Computed values

bare (110) face of molybdenum, MoCl5 adsorbed on a full inhibitor layer of phenylphosphonic acid (bound by PhPO3H2 → PC6H6O3* + ½ H2; 2.0 per nm²), A = 1.54 nm² per cell
functional: rev-vdW-DF2//r²SCAN+rVV10
remark: not checked against measurements; the adsorbed precursor is ionized, so this holds only at about one per cell
molecular adsorption energy (negative if bound): -2.30 eV

bare (111) face of copper, bis(2,4-dimethylpentadienyl)ruthenium adsorbed on a full inhibitor layer of butanethiol (bound by BuSH → C4H9S* + ½ H2; 6.1 per nm²), less one molecule per cell,, A = 1.48 nm² per cell
functional: r²SCAN+rVV10
remark: not checked against measurements
molecular adsorption energy (negative if bound): -0.63 eV

bare (110) face of tungsten, MoCl5 adsorbed on a full inhibitor layer of CF3C2H4SH (bound by CF3C2H4SH → C3H4SF3* + ½ H2; 6.1 per nm²), less one molecule per cell,, A = 1.48 nm² per cell
functional: optB88-vdW//r²SCAN+rVV10
remark: not checked against measurements; it binds more strongly between the inhibitors; the reference layer relaxed to a lower form
molecular adsorption energy (negative if bound): -0.65 eV

native oxide of molybdenum, modeled as amorphous MoO3 with 4.1 OH per nm², MoO2Cl2 adsorbed on a full inhibitor layer of ethanol (bound by EtOH + OH* → C2H5O* + H2O; 3.4 per nm²), less one molecule per cell,, A = 1.46 nm² per cell
functional: ωB97M-V//r²SCAN+rVV10
remark: not checked against measurements; one patch of a glass that a learned potential made
molecular adsorption energy (negative if bound): -0.72 eV

clean (100)-oriented TiN surface, tricarbonyl(trimethylenemethane)ruthenium adsorbed on a full inhibitor layer of (dimethylamino)dimethyl(octyl)silane (bound by SiMe2(nOct)(NMe2) → SiC12H28N* + ½ H2; 1.1 per nm²), less one molecule per cell,, A = 1.78 nm² per cell
functional: rev-vdW-DF2//r²SCAN+rVV10
remark: not checked against measurements; its electronic state is in doubt
molecular adsorption energy (negative if bound): -1.20 eV

amorphous Al2O3 with 7.2 OH per nm², MoCl5 adsorbed on a full inhibitor layer of FC6H4NH2 (bound by FC6H4NH2 + OH* → C6H5NF* + H2O; 3.6 per nm²), 1.11 nm² cell
functional: rev-vdW-DF2//r²SCAN+rVV10
remark: not checked against measurements; one patch of a glass that a learned potential made; the adsorbed precursor is ionized, so this holds only at about one per cell; the slab has a lower form
molecular adsorption energy (negative if bound): -0.64 eV

bare c-TaN(100) (distorted), HfCl4 adsorbed on a full inhibitor layer of acetic acid (bound by AcOH → C2H3O2* + ½ H2; 5.2 per nm²), less one molecule per cell,, A = 1.54 nm² per cell
functional: r²SCAN+rVV10
remark: not checked against measurements; its electronic state is in doubt; the ideal slab's distortion is peculiar to this cell
molecular adsorption energy (negative if bound): -3.10 eV

amorphous Si3N4 with 4.3 NH2 and 4.3 NH per nm², tris(acetylacetonato)iridium adsorbed, 2.33 nm² cell
functional: rev-vdW-DF2//r²SCAN+rVV10
remark: not checked against measurements; one patch of a glass that a learned potential made; the slab has a lower form
molecular adsorption energy (negative if bound): -0.89 eV

methylated amorphous SiO2 with 2.8 Si-CH3/nm² and 1.4 OH/nm² (model of SiOCH), H2 adsorbed on a full inhibitor layer of butanoic acid (bound by nPrCOOH + OH* → C4H7O2* + H2O; 0.7 per nm²), A = 1.45 nm² per cell
functional: optB88-vdW//r²SCAN+rVV10
remark: r2SCAN+rVV10 missed its lab check on layers' densities and losses; one patch of a glass that a learned potential made; the slab may have a lower form
molecular adsorption energy (negative if bound): -0.16 eV

amorphous WO3 surface bearing 4.1 OH groups per square nanometer, a model of the native oxide on W metal, H2 adsorbed on a full inhibitor layer of trimethoxy(propyl)silane (bound by Si(nPr)(OMe)3 + H* → SiC5H13O2* + CH4O; 2.0 per nm²), A = 1.46 nm² per cell
functional: r²SCAN+rVV10
remark: this method missed its lab check on layers' densities and losses; one patch of a glass that a learned potential made
molecular adsorption energy (negative if bound): -0.06 eV

bare (0001) face of ruthenium, tetrakis(dimethylamido)hafnium adsorbed on a full inhibitor layer of phenol (bound by phenol → C6H5O* + ½ H2; 2.5 per nm²), less one molecule per cell,, A = 1.57 nm² per cell
functional: rev-vdW-DF2//r²SCAN+rVV10
remark: not checked against measurements
molecular adsorption energy (negative if bound): -0.91 eV

bare (111) face of iridium, tricarbonyl(trimethylenemethane)ruthenium adsorbed on a full inhibitor layer of aniline (bound by aniline → aniline*; 1.3 per nm²), A = 1.59 nm² per cell
functional: r²SCAN+rVV10
remark: not checked against measurements
molecular adsorption energy (negative if bound): -0.98 eV

wurtzite-phase ZnO(0001) hydroxylated to a coverage of 5.6 bridge-bonded OH per nm², bis(ethylcyclopentadienyl)ruthenium adsorbed on a full inhibitor layer of aniline (bound by aniline + OH* → C6H6N* + H2O; 4.9 per nm²), less one molecule per cell,, A = 1.44 nm² per cell
functional: rev-vdW-DF2//r²SCAN+rVV10
remark: not checked against measurements; the polar slab has an unscreened field
molecular adsorption energy (negative if bound): -0.59 eV

amorphous HfO2 with 6.7 OH per nm², HfCl4 adsorbed on a full inhibitor layer of CF3C2H4SH (bound by CF3C2H4SH + OH* → C3H4SF3* + H2O; 3.3 per nm²), less one molecule per cell,, 1.19 nm² cell
functional: HSE06-D3(BJ)//r²SCAN+rVV10
remark: not checked against measurements; one patch of a glass that a learned potential made
molecular adsorption energy (negative if bound): -1.65 eV

native cobalt oxide, modelled as wurtzite CoO(0001) with 5.7 bridging OH/nm², tricarbonyl(trimethylenemethane)ruthenium adsorbed on a full inhibitor layer of 3-hexyne (bound by hexyne + H* → C6H11*; 2.8 per nm²), less one molecule per cell,, A = 1.40 nm² per cell
functional: HSE06-D3(BJ)//r²SCAN+rVV10
remark: not checked against measurements
molecular adsorption energy (negative if bound): -0.68 eV

OH-terminated a-TiO2 (4.1 groups/nm²) following O–H* + Mo[NC(CH3)3]2[N(CH3)2]2(g) → O–Mo[NC(CH3)3]2[N(CH3)2]* + HN(CH3)2(g), H2 adsorbed, A = 1.46 nm² per cell
functional: HSE06-D3(BJ)//r²SCAN+rVV10
remark: not checked against measurements; one patch of a glass that a learned potential made; the precursor's own reaction is doubtful
molecular adsorption energy (negative if bound): -0.16 eV

silicon (100)-(2×1) surface in which every dimer carries one OH group and one hydrogen atom (OH always on the same side of the row), MoCl5 adsorbed on a full inhibitor layer of (dimethylamino)trimethylsilane (bound by SiMe3(NMe2) + H* → SiC3H9* + C2H7N; 3.4 per nm²), less one molecule per cell,, A = 1.18 nm² per cell
functional: HSE06-D3(BJ)//r²SCAN+rVV10
remark: not checked against measurements; an electron may have moved between the precursor and the surface; its electronic state is in doubt
molecular adsorption energy (negative if bound): -1.15 eV

bare (111) face of platinum, tricarbonyl(trimethylenemethane)ruthenium adsorbed on a full inhibitor layer of acetic acid (bound by AcOH → C2H3O2* + ½ H2; 7.2 per nm²), A = 1.67 nm² per cell
functional: rev-vdW-DF2//r²SCAN+rVV10
remark: not checked against measurements
molecular adsorption energy (negative if bound): -0.28 eV

amorphous Ta2O5 with 4.7 OH/nm², H2O adsorbed on a full inhibitor layer of ethanol (bound by EtOH + OH* → C2H5O* + H2O; 4.7 per nm²), A = 1.27 nm² per cell
functional: HSE06-D3(BJ)//r²SCAN+rVV10
remark: r2SCAN+rVV10 missed its lab check on layers' densities and losses; one patch of a glass that a learned potential made; the slab has a lower form
molecular adsorption energy (negative if bound): -0.55 eV

bare (0001) face of cobalt, HfCl4 adsorbed on a full inhibitor layer of trimethoxy(propyl)silane (bound by Si(nPr)(OMe)3 → SiC6H15O3* + ½ H2; 1.4 per nm²), less one molecule per cell,, A = 1.47 nm² per cell
functional: optB88-vdW//r²SCAN+rVV10
remark: not checked against measurements; the inhibitors move aside, over an unknown barrier
molecular adsorption energy (negative if bound): -2.20 eV

Si0.5Ge0.5(100) surface with each dimer's Si bearing OH and its Ge bearing H, on alternate sides of the dimer row, bis(ethylcyclopentadienyl)ruthenium adsorbed on a full inhibitor layer of (dimethylamino)trimethylsilane (bound by SiMe3(NMe2) + H* → SiC3H9* + C2H7N; 3.3 per nm²), A = 1.22 nm² per cell
functional: HSE06-D3(BJ)//r²SCAN+rVV10
remark: not checked against measurements; one random arrangement of the alloy
molecular adsorption energy (negative if bound): -0.58 eV

4H-SiC(0001):H (one Si–H bond per topmost Si), MoF6 adsorbed, A = 0.98 nm² per cell
functional: r²SCAN+rVV10
remark: not checked against measurements; an electron probably moves on adsorption; on the hexagonally stacked one of this polytype's two terraces
molecular adsorption energy (negative if bound): -0.23 eV

hydroxylated rutile SnO2(110) carrying 4.7 terminal OH per nm² and 4.7 bridging OH per nm², MoOCl4 adsorbed, A = 1.29 nm² per cell
functional: rev-vdW-DF2//r²SCAN+rVV10
remark: not checked against measurements; a lower, reacted state exists; includes a surface proton's move; sensitive to the slab's thickness
molecular adsorption energy (negative if bound): -0.91 eV